Simulation summary

Crystal  Space group  System  Theory  Remark  Result
wurtzite BeSe  P6₃mc, hexagonal  -  DFT (LDA)  -  volume 16 Å³/atom
ordered AlSb₀.₂₅P₀.₇₅  P4̄3m, cubic  +2% uniaxial strain along [001]  DFT (PBEsol)  without LO-TO splitting  highest zone-center phonon 402 cm-1
MgMn₄S₆  R3̄, rhombohedral  -  DFT (PBEsol)  -  volume 15 Å³/atom
ordered Ta₀.₅Nb₀.₅P  Imm2, orthorhombic  +1% biaxial strain in the (100) plane  DFT (PBEsol)  -  lattice constant a 3.279 Å; lattice constant b 3.354 Å; lattice constant c 11.41 Å; density 8.888 g/cm³; mean distance to the nearest neighbour 2.525 Å; shortest distance from P to its first shell of neighbours 2.520 Å
RbBiZr₂O₆  P4/mmm, tetragonal  on the lattice of KBiZr2O6  DFT (PBE)  -  calculated smallest direct gap 2.600 eV
CdCo2O3  P3m1  -  PET-OMat-S (machine-learned potential)  not the ground state  elastic constant C44 16.97 GPa; Poisson's ratio (Hill average) 0.399; longitudinal speed of sound in a polycrystal 5.077 km/s; transverse speed of sound in a polycrystal 2.079 km/s; elastic Debye temperature 292.7 K
TiFeCl₆  R3, rhombohedral  -  PBE0  -  magnetic moment 0.5 μB/atom
Ge₅Si₇  P3m1, trigonal  -1.5% biaxial strain in the (10-10) plane, other dimensions held  DFT (PBE)  -  mean distance to the nearest neighbour 2.375 Å; shortest distance from Si to its first shell of neighbours 2.352 Å; longest distance from Si to its first shell of neighbours 2.406 Å
PbCaRuO4  I4mm  -  vdW-DF-cx  doubtful: it includes the strain energy of another functional's geometry  formation energy -1.7 eV/atom
antifluorite Ca₂Ge  -  +4.5% biaxial strain in the (001) plane, other dimensions held  DFT (PBE)  -  mean distance to the nearest neighbour 3.216 Å; shortest distance from Ca to its first shell of neighbours 3.216 Å; longest distance from Ca to its first shell of neighbours 3.216 Å
NaCrSe₂  R3̄m, rhombohedral  -1.5% uniaxial strain along [1-100]  MACE-MPA-0 (machine-learned potential)  -  energy relative to the unstrained cell 1.254 meV/atom; uniaxial stress, positive in tension -1.259 GPa
In₅GaN₆  Pmm2, orthorhombic  +4.5% biaxial strain in the (001) plane  MACE-MPA-0 (machine-learned potential)  -  volume 16 Å³/atom